PBE predicts that the (100) surface of Cd2ZnS3 (space group I-4m2) (8.1 Å film) has a surface energy of 0.36 J/m2.
LDA predicts that the (110) surface of AlSb (aluminum antimonide) (19.8 Å film) (remark: doubtful: it includes the strain energy of another functional's geometry) has a surface energy of 0.70 J/m2.
MACE-MPA-0 (machine-learned potential) predicts that the (0001) surface of ilmenite-type magnesium metastannate (9.5 Å film) has a surface energy of 1.02 J/m2.
PBEsol gives the (110) surface of IrMoO5 (space group Amm2) (4.1 Å film) a surface energy of 0.78 J/m2.
optB88-vdW gives the (100) surface of CuSe2 (space group Pnnm) (5.0 Å film) (remark: doubtful: it includes the strain energy of another functional's geometry) a surface energy of 0.53 J/m2.
EAM (force field) predicts that the (10-11) surface of Pt3Pd2 (space group R-3m) (7.1 Å film) has a surface energy of 2.19 J/m2.
MACE-MPA-0 (machine-learned potential) predicts that the (100) surface of HfTiO4 (hafnium titanate) (space group C2/m) (12.1 Å film) has a surface energy of 0.73 J/m2.
LDA predicts that the (110) surface of CsCl (cesium chloride) (space group Pm-3m) (16.8 Å film) has a surface energy of 0.24 J/m2.
MACE-MPA-0 (machine-learned potential) gives the (010) surface of Ba2Sn (space group Pnma) (8.5 Å film) a surface energy of 0.41 J/m2.
EAM (force field) predicts that the (001) surface of Fe2CoNi (space group Cmcm) (8.1 Å film) has a surface energy of 1.66 J/m2.
r2SCAN predicts that the (11-20) surface of HfWN2 (space group P-6m2) (7.4 Å film) (remark: doubtful: it includes the strain energy of another functional's geometry) has a surface energy of 2.67 J/m2.
MACE-MPA-0+D3(BJ) (machine-learned potential) gives the (010) surface of ScCu2AlO4 (space group C2/m) (6.1 Å film) a surface energy of 1.25 J/m2.
MACE-MPA-0 (machine-learned potential) predicts that the (11-20) surface of LiPt (space group P-6m2) (8.3 Å film) has a surface energy of 1.48 J/m2.
optB88-vdW predicts that the (001) surface of BaNi2As2 (space group C2/m) (11.7 Å film) has a surface energy of 0.77 J/m2.
LDA predicts that the (100) surface of Nb2W3Mo2 (space group C2/m) (9.9 Å film) has a surface energy of 3.54 J/m2.
MACE-MPA-0 (machine-learned potential) predicts that the (001) surface of tetragonal rutile vanadium dioxide (4.2 Å film) has a surface energy of 1.39 J/m2.
SevenNet-l3i5+D3(BJ) (machine-learned potential) predicts that the (001) surface of scheelite hafnium germanate (10.6 Å film) has a surface energy of 1.25 J/m2.
PBEsol predicts that the (110) surface of Hg2SSe (space group Pmc21) (11.0 Å film) has a surface energy of 0.18 J/m2.
PET-MAD-S 1.6+D3(BJ) (machine-learned potential) gives the (0001) surface of beta-silicon nitride (4.4 Å film) a surface energy of 3.34 J/m2. As measured, Si3N4 (phase not stated) has a mean surface energy of 1.8 J/m² (clean powder surface).
PBE+D3 gives the (010) surface of chalcostibite copper antimony disulfide (space group Pnma) (3.8 Å film) (remark: doubtful: it includes the strain energy of another functional's geometry) a surface energy of 0.37 J/m2.
r2SCAN predicts that the (110) surface of Mo (molybdenum) (11.1 Å film) has a surface energy of 3.08 J/m2. As measured, Mo (Im-3m) has a mean surface energy of 2.6 J/m².
PBEsol gives the (11-20) surface of InAlAsSb (space group R3m) (8.6 Å film) a surface energy of 0.45 J/m2.
PBEsol predicts that the (111) surface of Nb (space group Im-3m) (17.9 Å film) has a surface energy of 2.67 J/m2. In the lab, Nb (Im-3m) shows a mean surface energy of 2.1 J/m² (high temperature, printed temperature unit doubtful).
PBEsol predicts that the (100) surface of orthorhombic dicobalt silicide (9.6 Å film) has a surface energy of 2.76 J/m2.
PBEsol gives the (100) surface of Sr2FeO3Cl (space group P4/nmm) (9.7 Å film) (remark: not the ground state) a surface energy of 0.82 J/m2.
PBEsol gives the (0001) surface of Ni3S2 (trinickel disulfide) (space group R32) (4.7 Å film) a surface energy of 1.54 J/m2.
LDA predicts that the (11-20) surface of Al2PAs (space group P3m1) (3.9 Å film) has a surface energy of 0.79 J/m2.
PW91 gives the (11-20) surface of theta-TaN (space group P-6m2) (5.9 Å film) (remark: doubtful: it includes the strain energy of another functional's geometry) a surface energy of 3.02 J/m2.
r2SCAN predicts that the (110) surface of LaPt2Si2 (space group P4/nmm) (4.3 Å film) has a surface energy of 1.36 J/m2.
MS2 gives the (100) surface of AuCu (space group Pmmn) (8.4 Å film) (remark: doubtful: it includes the strain energy of another functional's geometry) a surface energy of 1.57 J/m2.
PBEsol gives the (101) surface of CsK (space group P4/mmm) (11.7 Å film) a surface energy of 0.09 J/m2.
PBEsol gives the (001) surface of YNbO4 (space group P2/c) (5.3 Å film) a surface energy of 0.94 J/m2.